Ag2Au [I4/mmm], +1% biaxial strain in the (001) plane by hybrid DFT (HSE06) (remark: without LO-TO splitting) => highest Γ-point phonon frequency 142 cm⁻¹
Ba2CuSe3 [Immm] by hybrid DFT (HSE06) (remark: without LO-TO splitting) => highest Γ-point phonon frequency 227 cm⁻¹
Pd2InHf [P4/mmm] by HISS (remark: without LO-TO splitting) => highest Γ-point phonon frequency 166 cm⁻¹
Tl2MgSiS4 [I-42m], in the unit cell of K2MgSiS4 by DFT (r2SCAN) (remark: without LO-TO splitting) => highest Γ-point phonon frequency 511 cm⁻¹